Calculated properties

## wurtzite GaN [P63mc], As on N's site next to a vacancy of N, in its lowest form at each charge
r²SCAN results
remark: not checked against measurements
lowest principal value of the elastic dipole (positive if it expands the crystal) (charge +1, Fermi level at the valence band top): 15.5 eV
middle principal value of the elastic dipole (positive if it expands the crystal) (charge +1, Fermi level at the valence band top): 21.5 eV
highest principal value of the elastic dipole (positive if it expands the crystal) (charge +1, Fermi level at the valence band top): 22.6 eV

## reaction Al(CH3CH(CH2)CH3)(Cp)* → Al(CH3CH(CH2)CH3)* + (Cp)* on Al-terminated γ-TiAl(110)
optB88-vdW//rev-vdW-DF2 results
remark: this method puts whole depositions too far uphill
reaction energy (each species adsorbed separately): -0.25 eV

## Cl-terminated Si<sub>0.5</sub>Ge<sub>0.5</sub>(100)-(2×1) with one Cl per dimer atom, etch step (*Ge)2SiCl2 + HCl(g) → (*Ge)SiCl3 + *GeH (HCl breaking the Si-Ge back bond; once the site has reacted with 1 Cl2), at the Si that starts bonded to Cl at 2.03, Cl at 2.09, Ge at 2.37 and Ge at 2.43 Å, whose 2.37 Å bond breaks, 1.22 nm² cell
HSE06-D3(BJ)//r²SCAN+rVV10 results
remark: includes the strain of a crowded layer; its k-points omit Γ, so the gap may be too wide; one random arrangement of the alloy
computed gap of the thin slab with its surface states (before the step): 1.89 eV
highest occupied level of the slab (before the step, relative to vacuum): -6.58 eV
lowest unoccupied level of the slab (before the step, relative to vacuum): -4.69 eV

## gaseous RhO3⁺, triplet, cation of: rhodium trioxide
PBE0-D3(BJ)//ωB97X-D3(BJ) results
remark: the singlet is spin-contaminated, so the true gap may differ much; a ground state's spin is unsure
electronic energy of the singlet relative to the triplet: 0.11 eV

## LaSi2 [I41/amd], 0.2 at.% excess La
r²SCAN + transition-state theory with r²SCAN vibrations results
remark: this method missed its lab check on diffusion in compounds; leaves out a mechanism that could be faster; a lower path may exist
Arrhenius activation energy at 300 °C of the net-transport (not tracer) diffusivity of whole formula units (along c): 4.11 eV
log10 of the net-transport (not tracer) diffusivity of whole formula units in cm²/s at 100 °C (along c): -53.4
log10 of the net-transport (not tracer) diffusivity of whole formula units in cm²/s at 300 °C (along c): -34.0
log10 of the net-transport (not tracer) diffusivity of whole formula units in cm²/s at 400 °C (along c): -28.7
prefactor of the net-transport (not tracer) diffusivity of whole formula units (along c): 100 cm²/s
activation volume of the net-transport (not tracer) diffusivity of whole formula units (along c): 2.59 atomic volumes

## reaction Ru(cyclo[CCHCHCHCH])* → Ru* + cyclo[CCHCHCHCH]* on Ru/Si-terminated CsCl-type RuSi(110)
rev-vdW-DF2 results
remark: this method missed its lab check; no saddle, and the path may rise further
energy of the proposed path's top above the adsorbed reactant: 1.74 eV

## amorphous In-Ga-Zn-O (In:Ga:Zn = 2:2:1), Ga atom (bonded to 4 O; 3.91 Å from the defect) at interstitial H (charge -1; as H on metal; nearest metals In at 1.9 Å, In at 2.0 Å, Ga at 2.8 Å, Ga at 3.0 Å and In at 3.3 Å)
r²SCAN results
remark: not checked against measurements; a learned potential made the glass; usually not the lowest form at this charge; without the cell's charged background, about 0.2 eV higher per unit of positive charge; with the core hole its sign may differ
initial-state Ga 1s binding-energy shift (relative to its element's mean in the defect-free film): -0.08 eV
initial-state Ga 1s binding-energy shift (relative to the same atom without the defect): -0.10 eV

## CH<sub>2</sub>F<sub>2</sub> adsorbed on the Rh (111) facet
detailed balance with unit sticking on r²SCAN+rVV10//rev-vdW-DF2 results
remark: the same calculation in rev-vdW-DF2 missed its lab check on binding energies; the slab's lower magnetic state isn't used
log10 of the desorption rate constant in s⁻¹ (200 °C): 11.6
log10 of the desorption rate constant in s⁻¹ (300 °C): 12.1
log10 of the desorption rate constant in s⁻¹ (400 °C): 12.3

## hydroxylated (101) face of α-cristobalite SiO<sub>2</sub> with 4.9 OH nm⁻² present as single silanols, band of the bend of CH bonded to two C and Hf (the 4th highest in wavenumber of 5 such; 2 modes per cell) at the reacting site before the step O-Hf(C5H5)(NMe2)2* → O-HfH(C5H5)(NMe2)* + MeN=CH2 (earlier: HfCp(NMe2)3 binds at O-H and loses NMe2 as HNMe2), 1.6 nm² cell
rev-vdW-DF2 results
remark: not checked against measurements
infrared intensity (per cell, field normal to the surface): 0.7 km/mol

## cubic cobalt disilicide [Fm-3m], fluorite-type structure, in compression along [111], other stresses relaxed
r²SCAN results
strain energy (at 0.8% compressive strain): 0.7 meV/atom
strain energy (at 2% compressive strain): 4.4 meV/atom
strain energy (at 4% compressive strain): 18.3 meV/atom
strain energy (at 6% compressive strain): 42.9 meV/atom

## amorphous In-Ga-Zn-O (In:Ga:Zn = 2:1:3), Zn atom (neighbours O at 1.92, 2.01 and 2.13 Å; H at 1.59 Å; nearest metal Zn at 2.86 Å; 1.59 Å from the defect) at interstitial H (charge -1; as H on metal; nearest metals Zn at 1.6 Å, Zn at 1.7 Å, In at 2.9 Å, In at 3.1 Å and Zn at 3.3 Å)
r²SCAN results
remark: such values missed their lab check; a learned potential made the glass; usually not the lowest form at this charge
quadrupole coupling C_Q of ⁶⁷Zn: 25.2 MHz
field-gradient asymmetry η: 0.79

## c-boron nitride, Hf at the B position, charge +1
r²SCAN results
on-site force constant of Hf (in any direction): 46.7 eV/Å²